| crystal | space group | system | functional | remark | result |
|---|---|---|---|---|---|
| tetragonal Ba$_2$HfO$_4$ | I4/mmm | - | r2SCAN+rVV10 | - | theoretical density 7.42 g/cm³; E$_{hull}$ (compound itself excluded from the hull) -9 meV atom⁻¹; cohesive energy 6.71 eV atom⁻¹ |
| monoclinic Ge$_2$MoN$_4$ | P2$_1$/m | - | r2SCAN | - | K$_0$ 184 GPa |
| orthorhombic Ho$_2$MgGeO$_6$(100) | Pca2$_1$ | - | band alignment (HSE06, as a correction to r2SCAN) | about 0.4 eV more on a face of like energy; 4f levels left out | HSE06 CBO vs. GaAs 1.61 eV |
| orthorhombic RbMnZnAs$_2$ | Pnma | - | r2SCAN | - | K$_0$ 46 GPa |
| orthorhombic Co$_2$Pt$_3$Ge$_3$ | Pbam | - | r2SCAN | - | heat of formation -0.18 eV atom⁻¹ |
| trigonal CsLa$_4$Al$_2$Si$_8$ | P-3m1 | - | r2SCAN | - | mean atomic volume 24.1 Å³ per atom |
| trigonal TmMgScCS$_2$ | P3m1 | - | r2SCAN | - | heat of formation -1.59 eV atom⁻¹ |
| orthorhombic PdPtCdSn(001) | Cmcm | - | PBEsol | - | surface energy γ 1.12 J m⁻² |
| In18RuMoReO36 | P3 | - | HSEsol | the magnetic order is undecided | magnetic moment per atom 0.05 μ_B/atom |
| trigonal TaIr$_3$Pd$_2$ | P-3m1 | - | r2SCAN | - | theoretical density 18.09 g/cm³; E$_{hull}$ (compound itself excluded from the hull) 27 meV atom⁻¹; cohesive energy 6.73 eV atom⁻¹; electronic density of states at the Fermi level N(E$_F$) 0.68 per eV per atom |
| cubic Mn$_7$O$_8$ | Fm-3m | - | r2SCAN+U | - | theoretical density 5.01 g/cm³; E$_{hull}$ (compound itself excluded from the hull) 41 meV atom⁻¹ |
| cubic K$_3$NaSn$_2$Se | Fd-3m | neutral Se vacancy | r2SCAN+rVV10 | - | vacancy-induced change in total magnetic moment 0.00 μ_B |
| LaNiRu | Imma | (213) surface | r2SCAN | - | electron work function 2.97 eV |
| MgAl2SiC3 | Pmn21 | - | r2SCAN | - | magnetic moment per atom 0.00 μ_B/atom |
| rhombohedral Zr$_4$CuAl$_7$(11-20) | R-3m | - | r2SCAN | - | electron work function 4.22 eV |
| orthorhombic Hf$_3$CoPt$_2$Sn$_3$ | Imm2 | - | r2SCAN | - | mean atomic volume 20.5 Å³ per atom |
| triclinic Ba$_5$Hf$_2$S$_{11}$ | P-1 | - | r2SCAN | - | computed E$_{gap}$ 0.00 eV |
| TiNi7Hg3 | P-3 | - | r2SCAN | - | mean atomic volume 14.1 Å³ per atom |
| Ni2Cu2Zn3Ge | Pn-3m | - | r2SCAN+rVV10 | - | mean atomic volume 12.0 Å³ per atom |
| tetragonal Cd$_4$Se$_3$S | I-42m | Br at the Se position | derived from HSE06, and from a hydrogen-like model (on r2SCAN's band mass), and from the study of a defect (r2SCAN, against HSE06's band edges) | - | formation energy of the ionized donor at the CBM 0.40 eV |
| trigonal Zn$_6$Ga$_{10}$Ge$_9$N$_{26}$ | P3 | - | r2SCAN | - | mean atomic volume 11.5 Å³ per atom |
| orthorhombic CdZn$_4$Te$_4$S | Imm2 | - | r2SCAN+rVV10 | - | magnetic moment per atom 0.00 μ_B/atom |
| orthorhombic LaTi$_3$NbN$_5$ | Pmmn | - | PBEsol | - | K$_0$ 245 GPa |
| GaAl3As2P2 | C2 | - | HSE06 | - | computed E$_{gap}$ 2.16 eV |
| tetragonal W$_4$ReB$_2$P(211) | I4/mcm | - | r2SCAN | - | surface energy γ 2.39 J m⁻² |
| Rb2LuScO4 | C2/m | (31-1) surface | r2SCAN+rVV10 | about 2.5 eV less on a face of like energy | IE (semilocal DFT) 3.72 eV; depth of the conduction band minimum below the vacuum level in semilocal DFT 0.06 eV |
| rhombohedral Ta$_2$Mo$_2$O$_{11}$ | R-3m | - | HSE06 | - | computed smallest direct band-gap energy E$_g$,dir 4.06 eV; computed energy gap including spin-orbit interaction 3.94 eV |
| orthorhombic La$_3$Co | Pnma | - | r2SCAN | - | magnetic moment per atom 0.11 μ_B/atom |
| Li3SiTe3 | P-31m | - | r2SCAN+rVV10 | - | magnetic moment per atom 0.00 μ_B/atom |
| monoclinic Y$_2$GaRhW$_2$O$_{12}$ | P2$_1$ | - | r2SCAN | - | heat of formation -2.60 eV atom⁻¹ |
| LiNO3(210) surface | No. 212 | - | r2SCAN+rVV10 | - | surface energy γ 0.25 J m⁻² |
| tetragonal TaW$_{10}$Mo$_3$As | P4/nmm | - | r2SCAN | - | particle flatness (Wulff model) 15.08; largest {hkl} Wulff area fraction 89 %; weighted surface energy of the Wulff shape 0.52 J m⁻²; ECS sphericity 0.35 |